When the reaction 3 MoO2I2(g) + 4 CO(g) → Mo(s) + 2 MoOI3(g) + 4 CO2(g) is calculated with optB88-vdW//rev-vdW-DF2 (remark: this method missed its lab check, putting depositions too far uphill), the reaction energy (electronic) is -2.45 eV, the Δ_rG at 200 °C, p_i = 1 bar for every gas is -1.25 eV, the Δ_rG at 300 °C, p_i = 1 bar for every gas is -1.06 eV and the Δ_rG at 400 °C, p_i = 1 bar for every gas is -0.87 eV.
We ran rev-vdW-DF2 on the reaction 11/4 Mo3Si(s) + SiH3CH3(g) → 5/4 Mo5Si3(s) + Mo2C(s) + 3 H2(g) (remark: not checked against measurements) and found that its reaction energy (electronic) is -0.38 eV, its Δ_rG at 200 °C, p_i = 1 bar for every gas is -1.69 eV, its Δ_rG at 300 °C, p_i = 1 bar for every gas is -1.89 eV and its Δ_rG at 400 °C, p_i = 1 bar for every gas is -2.10 eV.
When the reaction IrCp(CO)2(g) + 29/4 O2(g) → Ir(s) + 7 CO2(g) + 5/2 H2O(g) is calculated with optB88-vdW//rev-vdW-DF2 (remark: this method missed its lab check, putting depositions too far uphill), the reaction energy (electronic) is -31.60 eV, the Δ_rG at 200 °C, p_i = 1 bar for every gas is -31.84 eV, the Δ_rG at 300 °C, p_i = 1 bar for every gas is -31.93 eV and the Δ_rG at 400 °C, p_i = 1 bar for every gas is -32.04 eV.
We ran rev-vdW-DF2 on the reaction 3 Ir(acac)3(g) + 5 SiH4(g) → Ir3Si5(s) + 9/2 CH3CHCH2(g) + 9 CH2CO(g) + 9/2 C2H4(g) + 9/2 CO2(g) + 10 H2(g) (acac: acetylacetonate) (remark: this method missed its lab check, putting depositions too far uphill) and found that its reaction energy (electronic) is 9.37 eV, its Δ_rG at 200 °C, p_i = 1 bar for every gas is -10.80 eV, its Δ_rG at 300 °C, p_i = 1 bar for every gas is -14.55 eV and its Δ_rG at 400 °C, p_i = 1 bar for every gas is -18.30 eV.
We ran rev-vdW-DF2 on the reaction Ni(Me-amd)2(g) + 2 SiH3N(CH3)2(g) → NiSi2(s) + 2 HMe-amd(g) + 2 CH3NCH2(g) + 3 H2(g) (HMe-amd: N,N'-dimethylacetamidine, Me-amd: N,N'-dimethylacetamidinate) (remark: this method missed its lab check, putting depositions too far uphill) and found that its reaction energy (electronic) is 0.19 eV, its Δ_rG at 200 °C, p_i = 1 bar for every gas is -2.47 eV, its Δ_rG at 300 °C, p_i = 1 bar for every gas is -2.97 eV and its Δ_rG at 400 °C, p_i = 1 bar for every gas is -3.47 eV.
We ran rev-vdW-DF2 on the reaction RhH(PF3)4(g) + SiH3CH3(g) → RhSi(s) + 4 PF3(g) + 3/2 H2(g) + CH4(g) (remark: this method missed its lab check, putting depositions too far uphill) and found that its reaction energy (electronic) is -0.15 eV, its Δ_rG at 200 °C, p_i = 1 bar for every gas is -3.38 eV, its Δ_rG at 300 °C, p_i = 1 bar for every gas is -4.00 eV and its Δ_rG at 400 °C, p_i = 1 bar for every gas is -4.61 eV.
When the reaction ScCp2Cl(g) + 11/2 [AlH(CH3)2]2(g) → Al3Sc(s) + 2 AlCp(g) + 5 Al(CH3)3(g) + AlCl(g) + 2 H2(g) + 7 CH4(g) is calculated with RPBE//rev-vdW-DF2 (remark: this method missed its lab check, putting depositions too far uphill), the reaction energy (electronic) is 1.91 eV, the Δ_rG at 200 °C, p_i = 1 bar for every gas is -4.42 eV, the Δ_rG at 300 °C, p_i = 1 bar for every gas is -5.73 eV and the Δ_rG at 400 °C, p_i = 1 bar for every gas is -7.02 eV.
When the reaction 5/2 TiAl(s) + TiF4(g) → 7/6 Ti3Al(s) + 4/3 AlF3(s) is calculated with optB88-vdW//rev-vdW-DF2 (remark: this method missed its lab check, putting depositions too far uphill), the reaction energy (electronic) is -2.74 eV, the Δ_rG at 200 °C, p_i = 1 bar for every gas is -1.61 eV, the Δ_rG at 300 °C, p_i = 1 bar for every gas is -1.39 eV and the Δ_rG at 400 °C, p_i = 1 bar for every gas is -1.17 eV.
We ran rev-vdW-DF2 on the reaction Nb(CH3)3Cl2(g) + 3/2 Si2H6(g) → NbSi2(s) + SiCl2(g) + 3 H2(g) + 3 CH4(g) (remark: this method missed its lab check, putting depositions too far uphill) and found that its reaction energy (electronic) is -3.66 eV, its Δ_rG at 200 °C, p_i = 1 bar for every gas is -5.79 eV, its Δ_rG at 300 °C, p_i = 1 bar for every gas is -6.24 eV and its Δ_rG at 400 °C, p_i = 1 bar for every gas is -6.68 eV.
When the reaction NiCp2(g) + 1/2 Si2H6(g) → NiSi(s) + 2 CpH(g) + 1/2 H2(g) is calculated with RPBE//rev-vdW-DF2 (remark: this method missed its lab check, putting depositions too far uphill), the reaction energy (electronic) is -1.95 eV, the Δ_rG at 200 °C, p_i = 1 bar for every gas is -2.42 eV, the Δ_rG at 300 °C, p_i = 1 bar for every gas is -2.54 eV and the Δ_rG at 400 °C, p_i = 1 bar for every gas is -2.65 eV.
We ran r2SCAN+rVV10//rev-vdW-DF2 on the reaction Rh(acac)(CO)2(g) → Rh(s) + CH2CO(g) + C2H2(g) + 3 CO(g) + 3/2 H2(g) (acac: acetylacetonate) (remark: this method missed its lab check, putting depositions too far uphill) and found that its reaction energy (electronic) is 7.43 eV, its Δ_rG at 200 °C, p_i = 1 bar for every gas is 2.88 eV, its Δ_rG at 300 °C, p_i = 1 bar for every gas is 2.07 eV and its Δ_rG at 400 °C, p_i = 1 bar for every gas is 1.27 eV.
We ran rev-vdW-DF2 on the reaction Ti(N(CH3)2)3Cp(g) + 3/2 [AlI3]2(g) + 11/2 H2(g) → Al3Ti(s) + 3 CH3NCH2(g) + 5/2 C2H4(g) + 9 HI(g) (remark: this method missed its lab check, putting depositions too far uphill) and found that its reaction energy (electronic) is 13.89 eV, its Δ_rG at 200 °C, p_i = 1 bar for every gas is 8.36 eV, its Δ_rG at 300 °C, p_i = 1 bar for every gas is 7.31 eV and its Δ_rG at 400 °C, p_i = 1 bar for every gas is 6.28 eV.
We ran rev-vdW-DF2 on the reaction 1/4 NiSi(s) + SiHCl3(g) → 1/4 NiSi2(s) + 3/4 SiCl4(g) + 1/2 H2(g) (remark: not checked against measurements) and found that its reaction energy (electronic) is 0.00 eV, its Δ_rG at 200 °C, p_i = 1 bar for every gas is -0.08 eV, its Δ_rG at 300 °C, p_i = 1 bar for every gas is -0.09 eV and its Δ_rG at 400 °C, p_i = 1 bar for every gas is -0.10 eV.
We ran optB88-vdW//rev-vdW-DF2 on the reaction Ru(chd)(CO)3(g) + 3 [Al(N(CH3)2)3]2(g) → RuAl6(s) + chd(g) + 9 HN(CH3)2(g) + 9 CH3NCH2(g) + 3 CO(g) (chd: 1,3-cyclohexadiene) (remark: this method missed its lab check, putting depositions too far uphill) and found that its reaction energy (electronic) is 23.05 eV, its Δ_rG at 200 °C, p_i = 1 bar for every gas is 7.39 eV, its Δ_rG at 300 °C, p_i = 1 bar for every gas is 4.39 eV and its Δ_rG at 400 °C, p_i = 1 bar for every gas is 1.42 eV.
We ran optB88-vdW//rev-vdW-DF2 on the reaction MoH2Cp2(g) + 2 SiH3N(CH3)2(g) → MoSi2(s) + 2 CH3NCH2(g) + 5 C2H2(g) + 5 H2(g) (remark: this method missed its lab check, putting depositions too far uphill) and found that its reaction energy (electronic) is 11.94 eV, its Δ_rG at 200 °C, p_i = 1 bar for every gas is 4.81 eV, its Δ_rG at 300 °C, p_i = 1 bar for every gas is 3.52 eV and its Δ_rG at 400 °C, p_i = 1 bar for every gas is 2.22 eV.
When the reaction Ru(acac)2(CO)2(g) + 25 O3(g) → Ru(s) + 12 CO2(g) + 25 O2(g) + 7 H2O(g) (acac: acetylacetonate) is calculated with RPBE//rev-vdW-DF2 (remark: this method missed its lab check, putting depositions too far uphill), the reaction energy (electronic) is -88.26 eV, the Δ_rG at 200 °C, p_i = 1 bar for every gas is -100.22 eV, the Δ_rG at 300 °C, p_i = 1 bar for every gas is -102.77 eV and the Δ_rG at 400 °C, p_i = 1 bar for every gas is -105.27 eV.